Simulation summary

zinc-blende BeS (space group No. 216), uniaxial strain ε = +0.75% along [001] | HSE06@PBE | computed E_g: 4.06 eV; vs expt.: unstrained BeS (F-43m): band gap 5.5 eV
Mn₂KRbF₁₀ (space group No. 26) | r²SCAN | highest spin moment of any atom: 2.800 μB
Cd₆S₃Se₂Te (space group No. 8), uniaxial strain ε = +1.6% along [010] | Stillinger-Weber (force field) | cell volume per atom: 27.4 Å³/atom
BiRuO3 (space group R3c) | WC | near-Fermi-level density of states (DOS, window half-width ≈ 0.2 eV): 0.622 states/eV per atom